Simulation summary

β-gallium oxide, Al–H defect pair (Al(Ga)–H(i)), charge state +1, at the Ga site coordinated by 6 O at 1.94–2.08 Å | r²SCAN | mean Bader charge per atom for 2 O atoms lying 1.5 Å from the defect center: -1.40 e | Bader charge on a single O atom at 2.0 Å from the defect centre: -1.38 e | Bader charge on a single O atom at 2.2 Å from the defect centre: -1.31 e | Bader charge on a single Ga atom at 2.5 Å from the defect centre: 1.91 e | mean Bader charge per atom for 2 Ga atoms lying 2.6 Å from the defect center: 1.90 e | Bader charge on a single O atom at 2.8 Å from the defect centre: -1.39 e
hafnium oxide (space group No. 29), substitutional Y impurity at the Hf site (Y(Hf)), total magnetization (μB): 1 for q = 0, 0 for q = -1 | HSE (remark: the same atoms are lower as another defect; such values missed their lab check) | effective phonon energy ħΩ in charge state 0, along the 0/-1 configuration coordinate: 25 meV | E(q = -1, Req of q = 0) − E(q = -1, Req of q = -1): 1.38 eV | HR factor, q = -1, starting at the q = 0 geometry: 41 | effective phonon energy ħΩ in charge state -1, along the 0/-1 configuration coordinate: 29 meV | photoluminescence linewidth at 0 K for recombination of a conduction-band electron with the defect in charge state 0: 0.58 eV